Computed values

cubic LaY3O6 (space group Ia-3); HSE06 hybrid DFT; heat of formation -3.6 eV atom⁻¹
cubic Laves phase HfCr2; GGA-PBEsol; heat of formation -0.1 eV atom⁻¹
orthorhombic ZnInON (space group Pca2_1); HSE06 hybrid DFT; heat of formation -0.7 eV atom⁻¹
tetragonal CeZnSbO (space group P4/nmm); r²SCAN+rVV10; heat of formation -1.9 eV atom⁻¹
CrB-type LaGa (space group Cmcm); r²SCAN+rVV10; heat of formation -0.7 eV atom⁻¹
monoclinic Pd7Se2 (space group P2_1/c); r²SCAN+rVV10; heat of formation -0.2 eV atom⁻¹
orthorhombic La3SbSe6 (space group Cmc2_1); r²SCAN+rVV10; heat of formation -1.8 eV atom⁻¹
orthorhombic ScSi (space group Pnma); r2SCAN meta-GGA; heat of formation -0.9 eV atom⁻¹
Ni2In-type CaF2 (space group P63/mmc); r2SCAN meta-GGA; heat of formation -4.1 eV atom⁻¹ [lab value: CaF2 (fluorite, Fm-3m): formation enthalpy = -1228 kJ/mol, or -4.2425 eV/atom (298.15 K)]
triclinic Ti16Ge8Si24C (space group P1), without spin polarization; r2SCAN meta-GGA; heat of formation -0.4 eV atom⁻¹
trigonal TlNb6Te8 (space group P-3); r²SCAN+rVV10; heat of formation -0.5 eV atom⁻¹
monoclinic InAl2Sb3 (space group Cc); r2SCAN meta-GGA; heat of formation -0.3 eV atom⁻¹
rhombohedral SnSiO3 (space group R-3); r²SCAN+rVV10; heat of formation -2.4 eV atom⁻¹
cubic CuCd3Zn12Se16 (space group I-43m); r2SCAN meta-GGA; heat of formation -0.8 eV atom⁻¹
FeSi-type OsSi (space group P213); r²SCANh; heat of formation -0.5 eV atom⁻¹ [lab value: formation enthalpy = -65.2 kJ/mol (298 K)]
SrMn2As2 (space group I4/mmm); r2SCAN meta-GGA; heat of formation -0.9 eV atom⁻¹